{"formula": "tetragonal zircon BiVO4", "sg": "I41/amd", "case": "Cd substituting for Bi, 1 in 6", "xc": "r2SCAN+D3(BJ)-ATM", "computed maximum gap around the Fermi energy [eV]": 2.551, "computed energy gap between occupied and unoccupied states [eV]": 0.000}